{"formula": "superlattice of alternating (001) layers of rock-salt MgO and CaO", "case": "3 and 1 cation planes in turn, stress-free, space group P4/mmm, pseudocubic axes a ≤ b, single domain at 0 K and fixed strain", "xc": "DFT-PBEsol", "remark": "not checked against measurements; r2SCAN+rVV10 misses the rise in permittivity seen in real (Be,Mg)O films", "mean static permittivity": 16.7, "static permittivity normal to the layers": 14.8, "static permittivity along a": 17.6, "static permittivity along b": 17.6, "static permittivity along c": 14.8}
{"formula": "amorphous SiO2 with 4.1 OH/nm²", "case": "reaction O-H* + HfCl4 → O-HfCl3* + HCl at a full inhibitor layer of trimethoxy(phenyl)silane (bound by SiPh(OMe)3 + H* → SiC8H11O2* + CH4O; 2.1 per nm²), less one molecule per cell,, A = 1.45 nm², P = 10 Pa", "xc": "transition-state theory on rev-vdW-DF2//r2SCAN+rVV10", "remark": "not checked against measurements; one patch of a glass that a learned potential made; the reference layer relaxed to a lower form; the slab has a lower form; with estimated vibrations", "Arrhenius activation energy of the reaction from the adsorbed state (250 °C) [eV]": 0.63, "log10 of the rate constant of the reaction from the adsorbed state in s⁻¹ (250 °C)": 7.1, "log10 of the reverse rate constant in s⁻¹ (250 °C)": 10.6, "log10 of the reaction probability per collision (250 °C)": -0.1}
{"formula": "amorphous In-Ga-Zn oxide (In:Ga:Zn = 3:1:1)", "case": "O atom (bonded to 3 In and 1 Zn; 3.03 Å from the defect) at an O vacancy holding one H (charge +1; as H on metal; the missing O was bonded to 2 In, 1 Ga and 1 Zn; nearest metals Ga at 1.9 Å, In at 2.4 Å, In at 2.5 Å, Zn at 2.6 Å and In at 3.4 Å)", "xc": "LAK on r2SCAN geometries", "remark": "such values missed their lab check; a learned potential made the glass", "quadrupole coupling C_Q of ¹⁷O [MHz]": -2.27}
{"formula": "SiH4 on GaAs(110) with every top Ga capped by one OH and every top As capped by one H", "case": "0.74 intact molecules per nm²", "xc": "r2SCAN+rVV10", "remark": "the surface is metastable, as it has a lower form", "net Bader charge on the adsorbate [e]": 0.00, "vacuum level shift on adsorption [eV]": 0.04}
{"formula": "the reaction TiCpCl3(g) + 9/2 [AlH(CH3)2]2(g) → TiAl(s) + AlCp(g) + 6 Al(CH3)3(g) + AlCl3(g) + 9/2 H2(g)", "xc": "ωB97M(2) with measured sublimation enthalpies and rev-vdW-DF2's formation energy of the solid", "remark": "the same calculation in ωB97M-V missed its lab check", "reaction enthalpy at 298 K [eV]": 4.03}
{"formula": "one Mo atom filling a single Ni vacancy 3.3 Å beneath the Ni/Si-terminated (010) facet of NiSi", "case": "indices refer to a cell with b < a < c", "xc": "rev-vdW-DF2", "height of Mo above the clean surface's top atoms [Å]": -3.24, "displacement of Mo from the lattice site [Å]": 0.21, "distance from Mo to the nearest Si [Å]": 2.37, "distance from Mo to the nearest Ni [Å]": 2.70, "Bader charge of Mo [e]": 0.06, "largest displacement of a host atom [Å]": 0.22}
{"formula": "reaction Ir(cod)* → Ir(cyclo[CCH2CH2CHCHCH2CH2CH])* + H* on Si-terminated IrSi(011) (axes b < a < c)", "case": "cod: 1,5-cyclooctadiene", "xc": "harmonic transition-state theory on optB88-vdW//rev-vdW-DF2", "remark": "the same calculation in rev-vdW-DF2 missed its lab check on barriers", "log10 of the forward rate constant in s⁻¹ (200 °C)": -2.7, "log10 of the forward rate constant in s⁻¹ (300 °C)": 0.0, "log10 of the forward rate constant in s⁻¹ (400 °C)": 1.9, "log10 of the backward rate constant in s⁻¹ (300 °C, per site at unit coverages)": 3.8}
{"formula": "single Ni atom on freestanding pristine monolayer GaS", "xc": "rev-vdW-DF2 on r2SCAN+rVV10 geometries", "remark": "not checked against measurements; a trap on the path costs more to leave", "barrier to pass through the sheet from where it lands [eV]": 0.79}